* GeSiC₂ [#187], biaxial ε∥ = +1.5%, (0001) plane: MACE-MPA-0+D3(BJ) (machine-learned potential) strain energy Es 10.27 meV/atom, direction-averaged in-plane stress σip (positive for tension) 6.813 GPa
* Sn5SiGe6 [P31m], +4.5% shear strain between [1-100] and [11-20]: r2SCAN strain energy Es 6.743 meV/atom, shear stress 1.812 GPa